Q: What does LDA give for a (010) slab of orthorhombic SrHN (#62) (9.7-Å-thick slab) (remark: doubtful: it includes the strain energy of another functional's geometry)?
A: The E_surf is 1.01 J/m².

Q: What does HISS give for a (100) slab of orthorhombic HgGeSe (#31) (9.7-Å-thick slab) (remark: doubtful: it includes the strain energy of another functional's geometry)?
A: The E_surf is 0.16 J/m².

Q: What does vdW-DF3-opt2 give for a (100) slab of tetragonal Na2CdSiSe4 (#121) (11.2-Å-thick slab) (remark: doubtful: it includes the strain energy of another functional's geometry)?
A: The E_surf is 0.33 J/m².

Q: What does r2SCAN+D3(BJ)-ATM give for a (11-20) slab of rhombohedral ordered Mg0.25Cd0.5Hg0.25Te (#160) (9.2-Å-thick slab) (remark: doubtful: it includes the strain energy of another functional's geometry)?
A: The E_surf is 0.34 J/m².

Q: What does HSE06 give for a (100) slab of tetragonal LiMgBN2 (#119) (11.3-Å-thick slab)?
A: The E_surf is 0.72 J/m².

Task: estimate the r2SCAN+rVV10 result for a (110) slab of tetragonal Ti4FeNi (#123) (8.4-Å-thick slab).
Answer: E_surf 2.39 J/m²

Task: estimate the PBEsol result for a (010) slab of monoclinic PbCuF4 (#12) (11.5-Å-thick slab) (remark: doubtful: the cells may differ in a second way, such as a distortion that only some of them made, so their differences needn't come from the stated change).
Answer: E_surf 0.31 J/m²

Task: estimate the r²SCAN result for a (11-20) slab of trigonal BeCdSSe (#156) (17.1-Å-thick slab).
Answer: E_surf -0.05 J/m²